Calculated properties

formula, space group, method, remark, hole mass (harmonic mean over directions) [m_e]
Ag2Al2SSeTe2, "C2, monoclinic", TASK, doubtful, 0.473